First-principles data

formula & space group & functional & result \\
\hline
rhombohedral La1 Zn3 & R$\bar{3}$m, rhombohedral & r2SCAN meta-GGA & nearest neighbours (Zn–Zn) 2.61 Å; nearest neighbours (La–Zn) 3.19 Å \\
tetragonal Ag1 Ba7 O2 Sb2 & I4/mmm, tetragonal & r²SCAN+rVV10 & largest spin moment within a sphere 0.32 μB \\
trigonal Br6 Ce1 Cs1 Rb1 & P$\bar{3}$1c, trigonal & r²SCAN+rVV10 & quadrupole coupling size (Br) 65.0 MHz; highest NQR line (Br) 32.6 MHz \\
trigonal Al3 Ga4 Zn2 & P3m1, trigonal & r2SCAN meta-GGA & interband ε2 (3 eV) 3.3; interband ε2 (5 eV) 0.84 \\